DFT results

orthorhombic Tl2Mg5 (Ibam, orthorhombic), r²SCAN geometry, c < a < b setting by PBEsol + Boltzmann transport with a constant relaxation time (remark: the same calculation in r2SCAN missed its lab check on Hall coefficients for a constant mean free path) -> ordinary weak-field Hall coefficient at 295 K (negative if electron-like) (field along a) -1.73 ×10⁻¹⁰ m³/C, ordinary weak-field Hall coefficient at 295 K (negative if electron-like) (field along b) -1.54 ×10⁻¹⁰ m³/C, ordinary weak-field Hall coefficient at 295 K (negative if electron-like) (field along c) -0.081 ×10⁻¹⁰ m³/C, ordinary weak-field Hall coefficient at 295 K (negative if electron-like) (averaged over directions) -1.12 ×10⁻¹⁰ m³/C
CrB-type AlHf, setting with a shortest and b longest by r2SCAN + Boltzmann transport with electron-phonon scattering (remark: this method missed its lab check on Hall coefficients for a constant mean free path; so anisotropic that a polycrystal's value can lie far from the mean) -> ordinary weak-field Hall coefficient at 295 K (negative if electron-like) (field along a) 12.2 ×10⁻¹⁰ m³/C, ordinary weak-field Hall coefficient at 295 K (negative if electron-like) (field along b) 0.880 ×10⁻¹⁰ m³/C, ordinary weak-field Hall coefficient at 295 K (negative if electron-like) (field along c) 1.77 ×10⁻¹⁰ m³/C, ordinary weak-field Hall coefficient at 295 K (negative if electron-like) (averaged over directions) 4.95 ×10⁻¹⁰ m³/C, phonon-limited Hall mobility at 295 K (from the means over directions) 20 cm²/(V s)
tetragonal In2Pt8As (P4/mmm, tetragonal), relaxed using the r2SCAN functional by HSE06 + Boltzmann transport with a constant mean free path (remark: the same calculation in r2SCAN missed its lab check) -> ordinary weak-field Hall coefficient at 295 K (negative if electron-like) (field along a) 6.68 ×10⁻¹⁰ m³/C, ordinary weak-field Hall coefficient at 295 K (negative if electron-like) (field along c) 9.71 ×10⁻¹⁰ m³/C, ordinary weak-field Hall coefficient at 295 K (negative if electron-like) (averaged over directions) 7.69 ×10⁻¹⁰ m³/C
tetragonal AuZr2 (I4/mmm, tetragonal), relaxed using the r2SCAN functional by LAK + Boltzmann transport with a constant mean free path (remark: the same calculation in r2SCAN missed its lab check; the lattice has imaginary phonons at 295 K in one or more functionals) -> ordinary weak-field Hall coefficient at 295 K (negative if electron-like) (field along a) 6.46 ×10⁻¹⁰ m³/C, ordinary weak-field Hall coefficient at 295 K (negative if electron-like) (field along c) 1.48 ×10⁻¹⁰ m³/C, ordinary weak-field Hall coefficient at 295 K (negative if electron-like) (averaged over directions) 4.80 ×10⁻¹⁰ m³/C